DFT results

| Crystal | Symmetry | System | Functional | Remark | Lattice thermal conductivity at 300 K with defect scattering from the mass difference only [W m⁻¹ K⁻¹] |
|---|---|---|---|---|---|
| 4H-SiC | P63mc | In on C's site, 4H polytype, hexagonal (h) C site, charge +1, 2 unpaired electrons, no free-carrier scattering, 1e20 defects/cm³, averaged over directions | HSE06 (partly with r2SCAN force constants) + T-matrix and Boltzmann transport | the same calculation in r2SCAN missed its lab check on dopants that give free carriers; leaves out scattering by the defect's spin or reorientation; from a small supercell, whose images affect the defect strongly | 167 |
| α-Al2O3 | - | arsenic at the aluminum position, direction-averaged, q = +2, n_def = 1e20 cm⁻³, carrier-phonon scattering not included | PBEsol (partly with r2SCAN force constants) + T-matrix and Boltzmann transport | the same calculation in r2SCAN missed its lab check on dopants that give free carriers | 31.3 |